RhSi [Pnma], Cu at the Si position; RPBE on r2SCAN geometries (remark: not checked against measurements); solution energy of Cu relative to bulk Cu and bulk Si: 2.33 eV
a-In–Ga–Zn–O with cation ratio In:Ga:Zn = 5:1:6, In atom (bonded to 5 O; 3.42 Å from the defect) at interstitial H (charge +1; as a hydroxyl; nearest metals In at 2.5 Å, In at 2.6 Å, In at 2.7 Å, Ga at 2.7 Å and Zn at 3.0 Å); r2SCAN (remark: such values missed their lab check, which had only other elements; a learned potential made the glass); quadrupole coupling constant C_Q of ¹¹⁵In: -138 MHz; quadrupolar asymmetry parameter η<sub>Q</sub>: 0.49
normal Si-O bond in the near-interface region of SiO<sub>2</sub> on the polar faces of Al<sub>0.25</sub>Ga<sub>0.75</sub>N, 1.4 Å into the amorphous SiO2 from interface 2, the N face, (000-1), of Al0.25Ga0.75N against SiO2, total charge 0, reaction: Si-O + H2 → Si-H + H-O; HSE06 (remark: one path at one site in one model; the bonds that change differ from those named; not checked against measurements); transition-state energy relative to the isolated neutral site and gas-phase H<sub>2</sub>: 2.95 eV
amorphous InGaZnO<sub>4</sub> slab bearing 6.9 OH per square nanometer of surface, band of the symmetric C-H stretch of CH2 bonded to C and Zn (one mode per cell) at the reacting site after the step O-H* + ZnEt2 → O-ZnEt* + C2H6, simulation cell of 1.2 nm²; PBEsol (remark: not checked against measurements; one small patch, and a learned potential made the glass; the product may have lower forms); surface-normal component of the infrared intensity per cell: 5.9 km/mol
monoclinic HfO<sub>2</sub>, S at the O position adjacent to W at the Hf position, charge +1, spin 1/2, on the O site with 4 Hf at a mean 2.20 Å, about C1 symmetry, nucleus: S with 1 W at 2.27 Å and 3 Hf at 2.44 to 2.50 Å, part of the defect, 2.27 Å from the atom with the most spin; PBEsol on HSE06 geometries; ³³S quadrupolar coupling constant C<sub>Q</sub>: -8.28 MHz; Voronoi spin population of the atom: 0.045 electrons
reaction Ir(EtCp)(cod)* → Ir(EtCp)* + cod* on Ir(111) precovered with 0.6 (EtCp) per nm², 1.61 nm² cell, cod: 1,5-cyclooctadiene; optB88-vdW//rev-vdW-DF2 (remark: the same calculation in rev-vdW-DF2 missed its lab check on clean surfaces' barriers; a lower path, on which other bonds change too, may exist; DFT didn't follow the whole path; it binds differently on the clean surface; the clean surface's value is doubtful); coverage-induced shift of the transition-state energy from its clean-surface value, both relative to the gas phase: 0.14 eV
the aqueous cleavage of the Si-N bond of Si(OH)3-NHSiH3 (a cluster model of silicon nitride) by HF2⁻, 4 further explicit waters, etchant at 1 mol/L, associative path; ωB97M-V/C-PCM//B3LYP-D4 (remark: this method missed its lab check; ωB97M-V's Si-N barriers are far below those from measured etch rates); Gibbs free energy of activation ΔG‡ at 25 °C for the greatest climb from the reactants or any previously reached minimum: 52.5 kJ mol⁻¹; base-10 logarithm of the per-bond Eyring rate in s⁻¹ at 25 °C and an etchant concentration of 1 mol L⁻¹: 3.6
2H-MoS2 [P63/mmc], N on S's site, 2H polytype, at the measured lattice, charge -1, C3v symmetry; HSE06; average distance between the defect N atom and 3 neighboring Mo atoms: 2.009 Å
oxidation of the Si-Si bond in the SiGe cluster model Si(OH)<sub>3</sub>-Si(SiH<sub>3</sub>)(GeH<sub>3</sub>)<sub>2</sub> by aqueous H<sub>2</sub>O<sub>2</sub>, with 3 extra water molecules treated explicitly, 1 mol L⁻¹ etchant, oxidation via a multistep mechanism; LC-ωPBE-D3(BJ)/SMD//B3LYP-D4 (remark: this method missed its lab check); ΔG(separated reactants → reactant complex) at 25 °C: 13.9 kJ mol⁻¹; free energy of TS1 (Si–O formation with H transfer) relative to the isolated reactants at 25 °C: 71.3 kJ mol⁻¹; free energy of the adduct intermediate relative to the isolated reactants at 25 °C: 73.6 kJ mol⁻¹; G<sub>rel</sub> of TS2 (Si–O formation, Si–Si and O–O scission, 2 × H transfer, 25 °C, zero at isolated reactants): 116.8 kJ mol⁻¹; relative Gibbs energy of the post-reaction complex (25 °C, separated reactants as zero): -494.9 kJ mol⁻¹
reconstructed, initially clean β-Si<sub>3</sub>N<sub>4</sub>(0001) surface with 9.3 adsorbed Cl atoms per nm², cell area 1.50 nm²; r2SCAN+rVV10 (remark: a rebuilt layer, which a real surface needn't reach); mean net Bader charge before modification, lifted surface Si atoms bonded to 2 added Cl atoms: 3.05 e; mean net Bader charge after modification, lifted surface Si atoms bonded to 2 added Cl atoms: 3.11 e; mean intact Si–N back-bond length prior to modification for a raised surface Si atom that binds 2 added Cl: 1.661 Å; mean d(Si–N) of intact back bonds after modification (lifted surface Si bearing 2 added Cl): 1.750 Å
one Pt atom adsorbed on the Cu(110) slab with an applied equibiaxial tensile strain of 1.5%; RPBE (remark: not checked against measurements); hopping diffusion barrier E<sub>hop</sub> along the lowest-barrier direction: 0.446 eV; second-lowest directional hopping barrier for surface diffusion: 1.683 eV; adatom–surface atom exchange barrier, E<sub>ex</sub>: 0.328 eV
gaseous WHEt5, name: pentaethylhydridotungsten; G0W0@ωB97X-D3(BJ)//ωB97X-D3(BJ) (remark: not checked against measurements); negative of the energy of occupied level 19 relative to vacuum, counted from the highest, degenerate levels grouped: 23.5 eV; negative of the energy of occupied level 20 relative to vacuum, counted from the highest, degenerate levels grouped: 24.2 eV
amorphous In-Zn mixed oxide with a molar In-to-Zn ratio of 1:3, Zn atom (bonded to 4 O; 3.66 Å from the defect) at interstitial H (charge -1; as a hydroxyl; nearest metals Zn at 2.3 Å, Zn at 2.5 Å, Zn at 2.7 Å, In at 2.7 Å and In at 2.7 Å); LAK on r2SCAN geometries (remark: such values missed their lab check; a learned potential made the glass; it may ionize in a larger cell; metals trap two of the electrons, and in HSE06 such forms are almost never as stable as charge +1); ⁶⁷Zn quadrupole coupling constant (C_Q): 10.9 MHz
orthorhombic Hf0.5Zr0.5O2(100) on amorphous SiO2, O atom (bonded to 1 O at 1.46 Å, 2 Hf at 2.10 to 2.29 Å and 1 Zr at 2.21 Å; 2.5 Å from the defect's centre; 2.1 Å into the orthorhombic Hf0.5Zr0.5O2 from the interface) at an O vacancy with added 2 F (charge +2; 0.3 Å into the orthorhombic Hf0.5Zr0.5O2 from the interface) in a stack; HSE06 ΔSCF (remark: atoms' shifts narrowly missed their lab check; one small model of the interface; the alloy is an ordered stand-in; the defect has rebonded away from its first site); O 1s BE shift with respect to the mean line of pristine o-Hf<sub>0.5</sub>Zr<sub>0.5</sub>O<sub>2</sub>: 3.38 eV
α-AlF<sub>3</sub>(01-12) decorated with a single added AlF<sub>3</sub> unit, ligand transfer F* + TiCl4 → Cl* + TiFCl3, which hands Cl to the added Al atom (originally bonded to 5 F; already with 2 Cl in place of as many F), cell area 1.92 nm²; HSE06-D3(BJ)//r2SCAN+rVV10 (remark: not checked against measurements; other bonds change too); reaction energy with products still adsorbed, relative to the separated reactants: -1.21 eV
H-covered Ge(111) with one adatom bound to each topmost Ge, etch step (*Ge)3Ge(OH) + H2O(g) → (*Ge)2Ge(OH)2 + *GeH (H2O breaking the Ge-Ge back bond), in-plane cell area of 1.25 nm²; HSE06-D3(BJ)//r2SCAN+rVV10 (remark: r2SCAN+rVV10 missed its lab check on barriers); E<sub>a</sub> (from the adsorbed state): 2.26 eV; barrier height relative to the separated reactants: 1.87 eV; reverse activation energy: 1.10 eV
amorphous Ga-Zn mixed oxide with a molar Ga-to-Zn ratio of 5:1, Ga atom (bonded to 4 O; to 5 O without the defect; 2.64 Å from the defect) at an O vacancy holding two H (charge +2; as one H on metal and a hydroxyl; the missing O was bonded to 3 Ga; nearest metals Ga at 1.6 Å, Ga at 2.6 Å, Ga at 3.0 Å, Ga at 3.3 Å and Ga at 3.3 Å); LAK on r2SCAN geometries (remark: such values missed their lab check; a learned potential made the glass); ⁷¹Ga quadrupolar coupling constant C_Q: 21.3 MHz
a-In–Ga–Zn–O with cation ratio In:Ga:Zn = 2:1:1, In atom (bonded to 6 O; 2.68 Å from the defect) at an O vacancy holding two H (charge +2; as one H on metal and a hydroxyl; the missing O was bonded to 1 In, 2 Ga and 1 Zn; nearest metals Ga at 1.7 Å, Zn at 2.0 Å, In at 2.2 Å, Ga at 2.9 Å and In at 3.8 Å); HSE06 on r2SCAN geometries (remark: such values missed their lab check, which had only other elements; a learned potential made the glass); quadrupole coupling constant C_Q of ¹¹⁵In: -207 MHz
interstitial H in amorphous In-Y oxide (In:Y = 5:1), mean over sites; HISS (remark: a learned potential made the glass; not checked against measurements; some of its traps are shallow in r2SCAN, and may ionise in a larger cell); ΔE(hydride → OH beside 2 trapped e⁻, q = -1): -0.27 eV
dissociation of adsorbed AlClI<sub>2</sub> into AlI<sub>2</sub>* and Cl* on the Al/Co-terminated (110) surface of CoAl at a Cl precoverage of 6.6 nm⁻², A = 0.91 nm²; harmonic transition-state theory on optB88-vdW//rev-vdW-DF2 (remark: the same calculation in rev-vdW-DF2 missed its lab check on clean surfaces' barriers; the layer rearranges into a higher form than its reference, and a lower one may exist; the program warned about an electronic state; no saddle was found on the path; may be too fast, as any rise to the separated fragments isn't counted); decadic logarithm of the forward rate coefficient in s⁻¹ at 200 °C: 6.4; decadic logarithm of the forward rate coefficient in s⁻¹ at 300 °C: 7.7; decadic logarithm of the forward rate coefficient in s⁻¹ at 400 °C: 8.6
V_O near the SiO<sub>2</sub>/Si<sub>0.5</sub>Ge<sub>0.5</sub>(001) interface, Si<sub>0.5</sub>Ge<sub>0.5</sub> strained to Si, 0.9 Å into the Si0.5Ge0.5 from interface 1, total charge 0, reaction: among the atoms of Si-Si + NH3, a step that breaks N-H and forms Si-H; RPBE + transition-state theory with a kT/h prefactor (remark: one path at one site in one model; a more direct path may be much lower; not checked against measurements); log10(k<sub>f</sub>/s⁻¹) with zero-point energy correction at 125 °C: 7.4; log10(k<sub>f</sub>/s⁻¹) with zero-point energy correction at 400 °C: 9.9; common logarithm of the zero-point-corrected back-reaction rate in s⁻¹ at 125 °C: 4.5; common logarithm of the zero-point-corrected back-reaction rate in s⁻¹ at 400 °C: 8.2
parallel bilayer of GaS with its upper layer shifted 1/6 of the cell's long diagonal from AbbA AbbA stacking, at -2% biaxial strain, sites lettered from the bottom, anions in capitals, AbbA BccB is at 1/3; r2SCAN+rVV10 (remark: not checked against measurements); ΔE vs. AbbA BccB stacking: 35.63 meV per unit cell; van der Waals gap (distance between facing atomic planes): 3.544 Å; dipole potential step (upper vacuum relative to lower vacuum): -1.9 mV
HfO<sub>2</sub> on In<sub>3</sub>GaZn<sub>2</sub>O<sub>8</sub> (both amorphous), Hf atom (bonded to 6 O at 1.98 to 2.26 Å; 2.6 Å from the defect's centre; 3.0 Å into the amorphous HfO2 from the interface) at interstitial H (charge +1; 0.7 Å into the amorphous HfO2 from the interface) in a stack; PBEsol ΔSCF on HSE06 geometries (remark: atoms' shifts narrowly missed their lab check; one small model of the interface; the frozen core made Hf's shifts 21% too large in test molecules); ΔE<sub>B</sub>(Hf 4f) relative to the same atom in the defect-free system: 0.33 eV; initial-state Hf 4f binding energy shift relative to the same atom in the defect-free structure: 0.31 eV; core-hole screening contribution to the Hf 4f shift with respect to the same atom in the absence of the defect: 0.02 eV
monoclinic ZrO<sub>2</sub>, Ca at the Zr position adjacent to Ti at the Zr position, charge -2, atom: O with 1 Ti at 1.79 Å, 1 Zr at 2.16 Å and 1 Ca at 2.31 Å, 1.8 Å from the defect; PBEsol ΔSCF on r2SCAN geometries (remark: such values missed their lab check); O 1s binding energy shift with respect to the corresponding site in the pristine bulk: -0.41 eV; O 1s binding energy minus its site-averaged value in the defect-free lattice: -0.63 eV